First-principles data

Calculations on CoPd in P-6m2, No. 187 (-0.75% uniaxial strain parallel to [0001]) with MACE-MPA-0 (machine-learned potential) yield a volume of 13.4 Å³/atom.
With rev-vdW-DF2, we obtain for AgInClBr in Amm2, No. 38 (-0.5% uniaxial strain parallel to [100]) a lattice constant a of 3.926 Å, a lattice constant b of 4.093 Å, a lattice constant c of 13.84 Å, a density of 5.050 g/cm³, a mean distance to the nearest neighbour of 2.785 Å and a shortest distance from Ag to its first shell of neighbours of 2.614 Å.
Calculations on CaMg4Sc in P-6m2, No. 187 with PET-OMat-S (machine-learned potential) yield an elastic constant C44 of 15.26 GPa.
Calculations on ordered Si0.5Ge0.5O2 in P1, No. 1 (external pressure of 2 GPa) with r2SCAN meta-GGA yield a change in volume of -10.88 %.